1. low-density amorphous structure of InGaZnO$_{4}$ at 5.24 grams per cubic centimetre, O atom (bonded to 2 In and 1 Ga at 1.83 to 2.13 Å) (the lower in coupling of 2 such), defect-free, quenched sample 1: r2SCAN with semicore states (remark: such values missed their lab check; a learned potential made the glass) ¹⁷O quadrupolar coupling constant C_Q 4.25 MHz
2. amorphous Ga-Zn-O with Ga:Zn = 5:1, O atom (of a hydroxyl; neighbours Ga at 1.88 Å (which has 4 O), Ga at 1.99 Å (5 O); H at 0.974 Å; 0.97 Å from the defect) at an O vacancy holding two H (charge +2; as one H on metal and a hydroxyl; the missing O was bonded to 3 Ga; nearest metals Ga at 1.8 Å, Ga at 1.9 Å, Ga at 2.2 Å, Ga at 3.4 Å and Ga at 3.7 Å): DFT-r2SCAN (remark: such values missed their lab check; a learned potential made the glass) ¹⁷O quadrupolar coupling constant C_Q -6.47 MHz, quadrupole asymmetry parameter η 0.64
3. amorphous In-Ga-O with In:Ga = 3:1, O atom (bonded to 2 In and 1 Ga at 1.92 to 2.11 Å), defect-free, quenched sample 4: DFT-r2SCAN (remark: such values missed their lab check; a learned potential made the glass) ¹⁷O quadrupolar coupling constant C_Q 4.55 MHz, quadrupole asymmetry parameter η 0.64
4. amorphous Ga2O3, O atom (bonded to 3 Ga; 3.86 Å from the defect) at an O vacancy holding two H (charge +2; as one H on metal and a hydroxyl; the missing O was bonded to 3 Ga; nearest metals Ga at 1.8 Å, Ga at 1.9 Å, Ga at 2.2 Å, Ga at 2.8 Å and Ga at 2.9 Å): DFT-r2SCAN (remark: such values missed their lab check; a learned potential made the glass) ¹⁷O quadrupolar coupling constant C_Q 4.74 MHz, quadrupole asymmetry parameter η 0.43